Computed values

Sn2GeSiO8 (Pm), +1% biaxial strain in the (001) plane | r2SCAN+rVV10 | hole mass (harmonic mean over directions) 1.573 m_e
AlBNAs (P-6m2), -0.5% biaxial strain in the (0001) plane | DFT (LDA) | hole mass (harmonic mean over directions) 0.204 m_e | energy relative to the unstrained cell 1.393 meV/atom | mean in-plane stress, positive in tension -2.876 GPa
In2GaAlO6 (R3, no. 146) | DFT (LDA) | hole mass (harmonic mean over directions) 1.683 m_e
layered lithium niobite, P = 4.5 GPa | DFT-r2SCAN | hole mass (harmonic mean over directions) 0.646 m_e
Sn2GeSiN4 (Pmc2_1, no. 26) | optB88-vdW (remark: doubtful) | hole mass (harmonic mean over directions) 0.463 m_e
ZrSi2N4 (Pm), -1.2% uniaxial strain along [010] | GFN1-xTB (tight binding) | hole mass (harmonic mean over directions) 1.911 m_e | energy relative to the unstrained cell 1.427 meV/atom | uniaxial stress, positive in tension -3.109 GPa
CdZnSe2 (P3m1, no. 156) | DFT-r2SCAN | hole mass (harmonic mean over directions) 0.321 m_e
In4SeS3 (Pm, no. 6), strained +2.4% in shear between [001] and [010] | DFT-PBE (remark: doubtful: it relaxed to a cell whose proportions differ from the given one's by over 8%) | hole mass (harmonic mean over directions) 0.691 m_e | energy relative to the unstrained cell 0.716 meV/atom | shear stress 0.358 GPa
Sn2S3Se (Pmc2_1, no. 26), uniaxial [010] strain of +2.4% | DFT (LDA) (remark: doubtful) | hole mass (harmonic mean over directions) 0.561 m_e
NaLiClBr (R3m, no. 160), uniaxial [0001] strain of -2.25% | MS2 (remark: doubtful) | hole mass (harmonic mean over directions) 1.135 m_e
In2Ga5N7 (I-4m2, no. 119) | DFT (LDA) | hole mass (harmonic mean over directions) 0.278 m_e
TaNbN2 (C2, no. 5) | WC (remark: doubtful) | hole mass (harmonic mean over directions) 0.218 m_e